{"compound": "ordered Sn0.25Si0.25Ge0.5", "space_group": "P3m1, #156", "method": "HSE03", "calculated gap between the highest occupied and lowest unoccupied levels [eV]": 0.000}
{"compound": "2H-vanadium(IV) telluride", "space_group": "P63/mmc, #194", "system": "freestanding sheet, 1-layer slab", "method": "DFT-LDA", "remark": "doubtful: it includes the strain energy of another functional's geometry", "formation energy per atom [eV atom⁻¹]": -0.22}